Computed values

1. Cs2NaAsCl6 (Fm-3m): r2SCAN+rVV10 maximum chlorine nuclear quadrupole resonance (NQR) frequency 13.4 MHz
2. TaGdRa₂O₆ (Fm3̄m, cubic): DFT (r2SCAN) maximum oxygen nuclear quadrupole resonance (NQR) frequency 0.072 MHz
3. ScCuFr₂Cl₆ (Fm3̄m, cubic): r2SCAN+rVV10 maximum chlorine nuclear quadrupole resonance (NQR) frequency 8.98 MHz
4. K2NaAg3(CN)6 (P-31m): DFT (r2SCAN) maximum nitrogen nuclear quadrupole resonance (NQR) frequency 3.02 MHz
5. YRbFr₂Br₆ (Fm3̄m, cubic): r2SCAN+rVV10 maximum bromine nuclear quadrupole resonance (NQR) frequency 20.4 MHz
6. SrBi4Cu3O12 (Im-3): r2SCAN+U maximum oxygen nuclear quadrupole resonance (NQR) frequency 1.75 MHz
7. InLi₂SbBr₆ (R3̄, rhombohedral): r2SCAN+rVV10 maximum bromine nuclear quadrupole resonance (NQR) frequency 81.1 MHz
8. NbZrSr₂O₆ (Fm3̄m, cubic): DFT (r2SCAN) maximum oxygen nuclear quadrupole resonance (NQR) frequency 0.266 MHz
9. Ti₄SiN₂S (P6̄m2, hexagonal): DFT (r2SCAN) maximum sulfur nuclear quadrupole resonance (NQR) frequency 2.92 MHz
10. NbInSr₂O₆ (Fm3̄m, cubic): DFT (r2SCAN) maximum oxygen nuclear quadrupole resonance (NQR) frequency 0.398 MHz
11. Rb2LiAlCl6 (Fm-3m): r2SCAN+rVV10 maximum chlorine nuclear quadrupole resonance (NQR) frequency 11.6 MHz
12. MgRb₂GeBr₆ (Fm3̄m, cubic): r2SCAN+rVV10 maximum bromine nuclear quadrupole resonance (NQR) frequency 85.1 MHz